{"formula": "cubic Laves phase HfW2", "xc": "DFT-PBE", "electronic DOS in a window of about ±0.4 eV centered on the Fermi energy [states/eV per atom]": 0.456}
{"formula": "CoNiCu2Al6", "sg": "P3m1", "xc": "DFT (LDA)", "remark": "doubtful: it includes the strain energy of another functional's geometry", "ΔH_f [eV per atom]": -0.45}